[a mean-field microkinetic model on r2SCAN+rVV10//rev-vdW-DF2 (worse than guessing on published processes)] thermal ALD process for TiN with Ti(CH₃)Cl₃ as the first precursor and (CH₃)₂NNH₂ as the second reactant on N- and Ti-co-terminated TiN(100), doses: 10 Pa for 2 s then 100 Pa for 10 s, with 5 s purges (remark: this model missed its lab check; the model lacks some of a nitride's states, so a lack of growth may be false; growth from the precursor alone may be false; the model has no sink for the precursor's carbon, so any that stays limits growth; no growth of TiN; that may be false, as this functional puts deposition too far uphill): net areal density of N atoms added per cycle at 400 °C = 0.00 atoms/nm², net areal density of Ti atoms added per cycle at 400 °C = 0.00 atoms/nm²